AlMg2Cu3O8 in P4332, No. 212 by r²SCAN+U => magnetic energy difference ΔE = E_other − EFM (lowest-energy other order) -3 meV per magnetic atom
Nb2Fe in P42/mnm by DFT-r2SCAN => magnetic energy difference ΔE = E_other − EFM (lowest-energy other order) -43 meV per magnetic atom
NiMgO2 in Pnnm, No. 58 by r²SCAN+U => magnetic energy difference ΔE = E_other − EFM (lowest-energy other order) -59 meV per magnetic atom
GeTcO4 in Cmmm, No. 65 by DFT-r2SCAN => magnetic energy difference ΔE = E_other − EFM (lowest-energy other order) -154.4 meV per magnetic atom
Pd6Ni2B in Fm-3m, No. 225 by DFT-r2SCAN => magnetic energy difference ΔE = E_other − EFM (lowest-energy other order) -96 meV per magnetic atom
Rh2AlFeO6 in P-6m2, No. 187 by r²SCAN+U => magnetic energy difference ΔE = E_other − EFM (lowest-energy other order) -303 meV per magnetic atom
Pd2MnMg in Pmma, No. 51 by DFT-r2SCAN => magnetic energy difference ΔE = E_other − EFM (lowest-energy other order) -23 meV per magnetic atom
MnCoZn4Ge3Te9 in Cm, No. 8 by DFT-r2SCAN => magnetic energy difference ΔE = E_other − EFM (lowest-energy other order) -85 meV per magnetic atom
LiV7As8 in C2/m by DFT-r2SCAN => magnetic energy difference ΔE = E_other − EFM (lowest-energy other order) -31 meV per magnetic atom
FeTe in P63/mmc, No. 194 by DFT-r2SCAN => magnetic energy difference ΔE = E_other − EFM (lowest-energy other order) -75.3 meV per magnetic atom
Mo4Sc2Fe2NiMg3O16 in P2/m, No. 10 by r²SCAN+U => magnetic energy difference ΔE = E_other − EFM (lowest-energy other order) -174 meV per magnetic atom
Cu2O(SO4) in C2/c by r²SCAN+U => magnetic energy difference ΔE = E_other − EFM (lowest-energy other order) -12 meV per magnetic atom
V3CrO8 in P-1, No. 2 by r²SCAN+U => magnetic energy difference ΔE = E_other − EFM (lowest-energy other order) 7 meV per magnetic atom
V2Fe3O8 in Cmc21, No. 36 by r²SCAN+U => magnetic energy difference ΔE = E_other − EFM (lowest-energy other order) -82 meV per magnetic atom
RuHfZnO6 in P-421m, No. 113 by DFT-r2SCAN (remark: the magnetic order is undecided) => magnetic energy difference ΔE = E_other − EFM (lowest-energy other order) 3 meV per magnetic atom
Mn6WO12 in R-3 by DFT-r2SCAN => magnetic energy difference ΔE = E_other − EFM (lowest-energy other order) -4.2 meV per magnetic atom
Co5TeO7 in P21, No. 4 by r²SCAN+U+rVV10 => magnetic energy difference ΔE = E_other − EFM (lowest-energy other order) -80.4 meV per magnetic atom
AlPt8Fe3 in C2/m, No. 12 by DFT-r2SCAN => magnetic energy difference ΔE = E_other − EFM (lowest-energy other order) 19 meV per magnetic atom
Cd7CoCr22S40 in Cm by DFT-r2SCAN => magnetic energy difference ΔE = E_other − EFM (lowest-energy other order) -22 meV per magnetic atom
Sn5CoNa2 in C2, No. 5 by DFT-r2SCAN => magnetic energy difference ΔE = E_other − EFM (lowest-energy other order) -5 meV per magnetic atom
Ba2Fe2O5 in Ama2 by DFT-r2SCAN => magnetic energy difference ΔE = E_other − EFM (lowest-energy other order) -297 meV per magnetic atom
PdFeF6 in C2/c, No. 15 by r²SCAN+U (remark: the magnetic order is undecided) => magnetic energy difference ΔE = E_other − EFM (lowest-energy other order) -30 meV per magnetic atom
LiFeSe2 in P1 by r²SCAN+rVV10 => magnetic energy difference ΔE = E_other − EFM (lowest-energy other order) -414.8 meV per magnetic atom
Mn2HfMg in P1, No. 1 by DFT-r2SCAN => magnetic energy difference ΔE = E_other − EFM (lowest-energy other order) -171 meV per magnetic atom